{"compound": "KCaO6(O2)", "space_group": "I-4c2", "system": "compare: mixture", "method": "PBEsol against the same mixture", "PBEsol decomposition energy ΔE_decomp (compound minus competing-phase mixture) [meV/atom]": 68}
{"compound": "Cr1 Cs1 Se2", "space_group": "R-3m", "system": "double counting: following, kelvin: 600", "method": "PBEsol+DMFT at 600 K, paramagnetic", "paramagnetic DFT+DMFT gap [eV]": 1.4, "DMFT long-time local moment along one axis in the paramagnetic state, maximum over sites [Bohr magnetons]": 3.3, "largest unscreened (instantaneous) local moment along one axis within DMFT [Bohr magnetons]": 3.46}